First-principles data

[r²SCAN+rVV10, without spin-orbit coupling, over all directions] Sc2TeS2 (Immm): conduction-band effective mass = 0.66 mₑ